First-principles data

gas-phase reaction TiCpCl3 → TiCl3 + Cp by PBE0-D3(BJ) -> shortest Ti-C distance to the leaving ligand in the reactant 2.338 Å, longest Ti-C distance to the leaving ligand in the reactant 2.350 Å, total Wiberg-Mayer bond order to the leaving ligand 1.36, Bader charge on the leaving ligand in the reactant -0.27 e, electronic dissociation energy to unrelaxed fragments 387 kJ/mol